At the r2SCAN+D4 level, AuCuGa<sub>2</sub>O<sub>4</sub> (P-6m2) shows a hole mass (harmonic mean over directions) of 0.461 m_e.

At the DFT-LDA level, BaTa2Se6 (P-31m) (remark: doubtful) shows an electron effective mass of 0.27 m_e.